DFT results

We ran optB88-vdW on substitutional magnesium on the aluminum site (Mg$_{\mathrm{Al}}$) in purple plague (AuAl$_{2}$) in Fm$\bar{3}$m (12.5% Mg) (remark: doubtful) and found that its density of electronic states g(E) within roughly 0.4 eV on either side of the Fermi level is 0.372 states/eV per atom.
We ran GGA-PBEsol on a neutral Ca vacancy in CaYPd6 in P4/mmm (32-atom cell) and found that its density of electronic states g(E) within roughly 0.4 eV on either side of the Fermi level is 0.821 states/eV per atom.
We ran r2SCAN+SOC on substitutional arsenic on the germanium site (As$_{\mathrm{Ge}}$) in rhombohedral GeNi$_{3}$PtSi$_{3}$ in R3 (1 in 4) (remark: doubtful: the average over energy may be far from the value at the Fermi level itself, and can even change the other way) and found that its density of electronic states g(E) within roughly 0.4 eV on either side of the Fermi level is 0.370 states/eV per atom.
When neutral interstitial copper (Cu$_{\mathrm{i}}$) in monoclinic magnesium oxalate (MgC$_{2}$O$_{4}$) in P2$_{1}$/c (28-atom cell) is calculated with HSE (remark: doubtful), the calculated maximum gap around the Fermi energy is 2.558 eV.